Calculated properties

optB88-vdW//rev-vdW-DF2 run on the reaction CHOH* → HCO* + H* on Ni(111) (remark: not checked against measurements) finished: energy change of the surface reaction, each species adsorbed on its own = -0.54 eV
HSE06 on r²SCAN geometries run on amorphous Ga-Zn oxide (Ga:Zn = 2:1), Ga atom (bonded to 5 O at 1.82 to 2.16 Å), defect-free, quenched sample 1 (remark: such values missed their lab check; a learned potential made the glass; the sign means little, as η is near 1) finished: ⁷¹Ga quadrupole coupling constant (C_Q) = -22.1 MHz